{"formula": "tetragonal Ti4Pb", "sg": "I4/m", "case": "(310) surface plane", "xc": "r2SCAN", "surface energy [J/m2]": 1.62}
{"formula": "monoclinic ScAl31Sb16P16", "sg": "C2", "case": "(101) surface plane", "xc": "r2SCAN", "surface energy [J/m2]": 0.93}
{"formula": "LiNi6Ga6", "sg": "Immm", "case": "(010) surface, no spin", "xc": "r2SCAN", "surface energy [J/m2]": 1.37}
{"formula": "orthorhombic PrAsTe", "sg": "Pnma", "case": "(102) surface plane", "xc": "r2SCAN+rVV10", "remark": "may be polar", "surface energy [J/m2]": 0.89}
{"formula": "monoclinic Ca2GaSnN", "sg": "P2_1/m", "case": "(011) surface plane", "xc": "r2SCAN", "surface energy [J/m2]": 0.63}
{"formula": "zircon-type HoPO4", "case": "(310) surface plane", "xc": "r2SCAN", "surface energy [J/m2]": 0.99}
{"formula": "monoclinic CsAsSe2", "sg": "P2_1/c", "case": "(11-1) surface plane", "xc": "r2SCAN+rVV10", "surface energy [J/m2]": 0.29}
{"formula": "rhombohedral Ti4ZnN2", "sg": "R-3m", "case": "(0001) surface plane", "xc": "r2SCAN", "surface energy [J/m2]": 1.91}
{"formula": "tetragonal CaSm2FeS5", "sg": "I4/mcm", "case": "(111) surface plane", "xc": "r2SCAN", "surface energy [J/m2]": 0.55}
{"formula": "monoclinic Pb8BiIn15O40", "sg": "Cm", "case": "(021) surface plane", "xc": "r2SCAN", "surface energy [J/m2]": 0.71}
{"formula": "orthorhombic GdB", "sg": "Cmcm", "case": "(010) surface plane", "xc": "r2SCAN+rVV10", "surface energy [J/m2]": 0.91}
{"formula": "tetragonal Ti2MoPb", "sg": "P4/mmm", "case": "(001) surface plane", "xc": "r2SCAN+rVV10", "surface energy [J/m2]": 1.42}
{"formula": "rhombohedral TcFe12", "sg": "R-3", "case": "(3-1-21) surface plane", "xc": "r2SCAN", "surface energy [J/m2]": 2.66}
{"formula": "GdNi2Sn2", "sg": "P4/nmm", "case": "(111) surface", "xc": "r2SCAN", "surface energy [J/m2]": 1.27}
{"formula": "Ca2HgN", "sg": "P63/mmc", "case": "(10-11) surface", "xc": "r2SCAN", "surface energy [J/m2]": 0.61}
{"formula": "orthorhombic Y2CoSn6", "sg": "Cmmm", "case": "(041) surface plane, non-spin-polarized", "xc": "r2SCAN", "surface energy [J/m2]": 0.89}